First-principles data

We ran GW (G₀W₀@r2SCAN) on Cs2SeCl6 (Fm-3m, cubic) and found that its calculated band gap Eg is 4.31 eV.

When C16H16BrNO5 (P2_1, monoclinic) is calculated with r2SCAN+rVV10, the splitting of the top two valence bands is 0.00 eV.

When YRu2CP (Cmcm) is calculated with DFT-r2SCAN, the shortest Ru–C bond length is 1.85 Å, the shortest Ru–P bond length is 2.41 Å and the shortest Y–C bond length is 2.62 Å.

We ran r2SCAN+U on CrMn3P6Te2O24 (P1, triclinic) and found that its E_hull is 54 meV atom⁻¹, its density ρ is 3.73 g/cc and its ΔEf with SOC is -2.166 eV/atom.